According to vdW-DF2, tetragonal MgHgGe₂As₄ in I4̄, #82 (remark: without LO-TO splitting) has a highest Γ-point phonon frequency of 268 cm-1.

At the PET-OMAD-S (machine-learned potential) level, orthorhombic Cu₂CdGeS₂Se₂ in Fmm2, #42 (under biaxial strain of -2.4% in the (001) plane) (remark: without LO-TO splitting) shows a highest Γ-point phonon frequency of 340 cm-1.

At the EAM (force field) level, monoclinic ZrTiTa₄Mo₆ in C2/m, #12 (remark: without LO-TO splitting) shows a highest Γ-point phonon frequency of 271 cm-1.

According to PET-OMat-S (machine-learned potential), tetragonal TiNbAl₂ in P4/mmm, #123 (remark: without LO-TO splitting) has a highest Γ-point phonon frequency of 309 cm-1.

At the HSE06 level, orthorhombic Rh₃Pd₃Zn₃InGa₂ in Cmm2, #35 (remark: without LO-TO splitting) shows a highest Γ-point phonon frequency of 232 cm-1.

At the GGA-PBEsol level, orthorhombic InB₄N₅ in Imm2, #44 (under 4.5 GPa pressure) (remark: without LO-TO splitting) shows a highest Γ-point phonon frequency of 1129 cm-1.

At the PET-OMat-S (machine-learned potential) level, rhombohedral RbSbTe₂ in R3m, #160 (remark: without LO-TO splitting) shows a highest Γ-point phonon frequency of 147 cm-1.

According to r²SCAN, tetragonal ScAu₄ in I4/m, #87 (under uniaxial strain of +2.4% in the [110] direction, other dimensions fixed) (remark: without LO-TO splitting) has a highest Γ-point phonon frequency of 207 cm-1.